First-principles data

With r2SCAN on HSE06 geometries, we obtain for Y_Zr-Vac_O in monoclinic zirconia (P21/c) (charge 0, spin 1/2, on the O site with 3 Zr at a mean 2.09 Å, about C1 symmetry, nucleus: Zr with 6 O at 2.05 to 2.27 Å, 3.49 Å from the atom with the most spin) (remark: hardly checked against measurements for such a metal; much of the isotropic part may be the PAW potential's error; the isotropic part is numerically unsure by about 3 MHz; the orbital term is left out, and may be large; the isotropic part lacks core polarization; in a test radical the isotropic part was over 25% off the all-electron value) an isotropic ⁹¹Zr hyperfine coupling a of -39.2 MHz.
Calculations on Sr_Hf-Sr_Hf in ordered Hf0.5Zr0.5O2 (Pc) (polar orthorhombic phase, Hf and Zr in alternate (001) planes, charge -1, spin 1/2, about C1 symmetry, nucleus: Zr with 7 O at 2.03 to 2.38 Å, 2.11 Å from the atom with the most spin) with DD-PBE0 on HSE06 geometries (remark: this charge is never the stable one; the isotropic part is numerically unsure by about 3 MHz; the isotropic part lacks core polarization) yield an isotropic ⁹¹Zr hyperfine coupling a of 14.0 MHz.